Calculated properties

## WRu2B (C2/m)
r²SCAN results
magnetic moment per atom: 0.00 μ_B/atom

## PtRh$_2$O$_4$ (Pm, No. 6)
r²SCAN results
remark: the magnetic order is undecided
largest atomic magnetic moment: 0.24 μ_B
saturation magnetization: 0.06 T
unsigned degree of spin polarisation at E$_F$: 43 %
energy of the lowest non-ferromagnetic order relative to the ferromagnetic state: 0.0 meV per magnetic atom

## ordered Sc$_3$Ga$_{0.5}$Al$_{0.5}$ (P-6m2, No. 187)
GGA-PBE results
magnetic moment per atom: 0.28 μ_B/atom

## YSiTe (Pnma)
r²SCAN results
calculated density: 5.34 g/cm3
decomposition energy ΔE$_d$ (compound minus competing phases): 229 meV/atom
cohesive energy (E$_{coh}$): 4.61 eV atom⁻¹
density of states at the Fermi energy: 0.41 per eV per atom

## LaNdAsTe (P2$_1$/m, No. 11)
GGA-PBE results
cell volume per atom: 30.8 Å³ per atom

## Ca$_2$Pb$_3$O$_8$ (R-3m, No. 166)
r²SCAN+rVV10 results
shear modulus G: 41 GPa
Young's modulus E: 109 GPa

## SiPH$_6$I (Cmc2$_1$, No. 36)
r²SCAN+D4 results
ΔE$_f$: -0.08 eV atom⁻¹

## Cu$_3$FeO$_4$ (P2$_1$/m, No. 11)
r²SCAN results
magnetic moment per atom: 0.00 μ_B/atom

## CuCl$_2$·2H$_2$O (C2/m, No. 12)
r²SCAN+rVV10 results
magnetic moment per atom: 0.00 μ_B/atom

## MgMnN2 (I-42d)
r²SCAN results
ΔE$_f$: -0.60 eV atom⁻¹

## Pa$_3$Ni$_2$S$_2$ (R-3m, No. 166)
r²SCAN results
calculated density: 10.65 g/cm3
decomposition energy ΔE$_d$ (compound minus competing phases): 89 meV/atom
cohesive energy (E$_{coh}$): 5.97 eV atom⁻¹
density of states at the Fermi energy: 1.57 per eV per atom

## Lu$_2$YHg$_3$ (P-3m1, No. 164)
r²SCAN results
cell volume per atom: 24.3 Å³ per atom

## Zn$_2$VO$_4$ (Imma, No. 74)
r²SCAN+U results
ΔE$_f$: -2.02 eV atom⁻¹

## Sc$_2$Pt$_3$Ga (P-3m1, No. 164)
r²SCAN results
ΔE$_f$: -1.11 eV atom⁻¹

## PbCo(TeO$_3$)$_2$ (P2$_1$, No. 4)
r²SCAN+U results
ΔE$_f$: -1.22 eV atom⁻¹

## ordered Sc$_{0.5}$In$_{0.5}$N (Pmn2$_1$, No. 31)
r²SCAN results
calculated density: 5.22 g/cm3
cohesive energy (E$_{coh}$): 5.00 eV atom⁻¹

## tripotassium orthovanadate (Pmn2$_1$, No. 31)
HSE results
calculated minimum direct energy gap: 5.40 eV

## AgNbSe2 (P63mc)
r²SCAN+D4 results
magnetic moment per atom: 0.00 μ_B/atom

## Gd2Rh6B (Fm-3m)
r²SCAN results
magnetic moment per atom: 1.57 μ_B/atom

## Th$_2$NbVS$_6$ (P2$_1$/c, No. 14)
r²SCAN results
magnetic moment per atom: 0.00 μ_B/atom

## disodium peroxide (Pa-3, No. 205)
r²SCAN results
calculated density: 2.41 g/cm3
decomposition energy ΔE$_d$ (compound minus competing phases): 68 meV/atom
cohesive energy (E$_{coh}$): 3.09 eV atom⁻¹
expt.: Na2O2 (P-62m): density = 2.61 g/cm³

## Na2TlGdCl6 (R-3)
r²SCAN+rVV10 results
remark: the magnetic order is undecided
magnetic moment per atom: 0.70 μ_B/atom

## Ca$_4$MnO$_5$ (R-3m, No. 166), transition: Néel
r²SCAN+U fit to orders, mean field results
mean-field Néel temperature T_N from energy mapping: 160 K

## SrMnHf$_2$O$_6$ (R3, No. 146)
r²SCAN+U results
largest atomic magnetic moment: 4.29 μ_B
saturation magnetization: 0.00 T
energy of the lowest non-ferromagnetic order relative to the ferromagnetic state: -4 meV per magnetic atom